Computed values

When monoclinic Ca<sub>2</sub>Mg<sub>4</sub>Se<sub>3</sub>S<sub>3</sub> (P2/m) ((1,1) superlattice) is calculated with HSE06, the average bond length from S to its 6 closest atoms is 2.749 Å and the average bond length from Se to its 6 closest atoms is 2.750 Å. When cubic TiNbCo<sub>4</sub> (F-43m) ((1,1) superlattice) is calculated with HSE06 (remark: doubtful), the density of states within about 0.4 eV of the Fermi energy is 0.668 states/eV per atom, the spin polarisation in the vicinity of the Fermi level is -3.45 % and the highest spin moment of any atom is 1.663 Bohr magnetons. When rhombohedral NbMoSe<sub>4</sub> (R3m) ((1,1) superlattice) is calculated with LDA (remark: doubtful: it includes the strain energy of another functional's geometry), the formation energy per atom is -0.79 eV/atom. We ran HSE12s on hexagonal FrZnAs (P-6m2) and found that its calculated bandgap energy is 0.67 eV. We ran LDA on a free-standing 2D crystal of Mn<sub>2</sub>Ga<sub>2</sub>Se<sub>5</sub> (bilayer, 180° twist, Se above subsurface Se) and found that its net magnetization is 1.03 Bohr magnetons per atom. We ran PET-OMat-S (machine-learned potential) on trigonal VCrN (P-31m) ((2,2) superlattice) and found that its elastic tensor component C<sub>44</sub> is 147.1 GPa, its VRH Poisson's ratio is 0.294, its longitudinal wave velocity of the polycrystalline aggregate is 8.077 km s⁻¹, its speed of sound (shear waves, polycrystal) is 4.362 km s⁻¹ and its elastic-constant Debye temperature T<sub>D</sub> is 671.4 K. When inverse Heusler Fe<sub>2</sub>CoGe is calculated with PBEsol, the index of refraction at 589 nm is 2.868, the index of refraction at 193 nm is 1.952 and the k (193 nm) is 1.862. When AgSbTe (Pnma) is calculated with MS-PBEl (remark: doubtful: it includes the strain energy of another functional's geometry), the formation energy per atom is -0.05 eV/atom. When triclinic Lu<sub>2</sub>TaNbO<sub>8</sub> (P-1) ((2,2) superlattice) is calculated with HSE06, the mass per unit volume is 8.756 g/cm³, the average nearest-neighbour interatomic distance is 1.944 Å, the a-axis lattice constant is 6.441 Å, the unit-cell parameter b is 6.443 Å, the unit cell dimension c is 7.579 Å and the average bond length from Ta to its 4 closest atoms is 1.895 Å. When trigonal Hf<sub>3</sub>Zr<sub>3</sub>CN (P3) ((1,1) superlattice) is calculated with LDA, the density of states within about 0.4 eV of the Fermi energy is 0.805 states/eV per atom. We ran r²SCAN on tetragonal Mn<sub>2</sub>CoIrPt<sub>4</sub> (P4/mmm) ((2,2) superlattice) (remark: not the ground state) and found that its density of states within about 0.4 eV of the Fermi energy is 0.692 states/eV per atom, its spin polarisation in the vicinity of the Fermi level is 8.42 % and its highest spin moment of any atom is 4.017 Bohr magnetons. We ran HSE06 on trigonal AgAuAl<sub>2</sub>S<sub>4</sub> (P3m1) ((2,2) superlattice) and found that its formation energy per atom is -0.75 eV/atom. We ran MS2 on monoclinic Ba<sub>2</sub>CPNBr<sub>2</sub> (Cm) and found that its average volume per atom is 30.6 A^3/atom. When trigonal Au<sub>2</sub>In<sub>2</sub>Sb (P-3m1) is calculated with PET-MAD-S 1.6 (machine-learned potential), the elastic tensor component C<sub>44</sub> is 13.84 GPa, the VRH Poisson's ratio is 0.423, the longitudinal wave velocity of the polycrystalline aggregate is 2.809 km s⁻¹, the speed of sound (shear waves, polycrystal) is 1.028 km s⁻¹ and the elastic-constant Debye temperature T<sub>D</sub> is 120.8 K. We ran r²SCAN on tetragonal ScCo<sub>2</sub>Ga<sub>2</sub> (I4/mmm) and found that its a-axis lattice constant is 3.928 Å, its unit cell dimension c is 9.602 Å, its mass per unit volume is 6.775 g/cm³, its average nearest-neighbour interatomic distance is 2.440 Å and its average bond length from Ga to its 5 closest atoms is 2.321 Å. We ran HSE06 on cubic Rb<sub>2</sub>InCuCl<sub>6</sub> (Fm-3m) and found that its calculated bandgap energy is 1.22 eV. We ran PBEsol on Li4Ni (I4/mmm) and found that its average volume per atom is 15.1 A^3/atom. We ran MACE-MPA-0 (machine-learned potential) on monoclinic Ti<sub>2</sub>AgAu (P2/m) ((2,2) superlattice) and found that its bulk elastic modulus is 119 GPa. We ran HSE06 on monoclinic SrCaVO<sub>3</sub> (P2/c) ((2,2) superlattice) (remark: not the ground state) and found that its calculated bandgap energy is 2.03 eV. When Cu3Au-type VIr<sub>3</sub> is calculated with HSE06, the formation energy per atom is -0.60 eV/atom. When monoclinic HfTiSe<sub>3</sub> (P2<sub>1</sub>/m) is calculated with TASK, the density of states within about 0.4 eV of the Fermi energy is 0.517 states/eV per atom. When TiCoRhSi (Cmmm) (2 + 2 superlattice) is calculated with LDA, the density of states within about 0.4 eV of the Fermi energy is 0.654 states/eV per atom. When hexagonal PuGaSn (P6/mmm) ((1,1) superlattice) is calculated with vdW-DF-cx, the net magnetization is 1.85 Bohr magnetons per atom. When Nb2Pd3Pt3 (Pmmm) (1 + 1 superlattice) is calculated with WC, the density of states within about 0.4 eV of the Fermi energy is 0.525 states/eV per atom.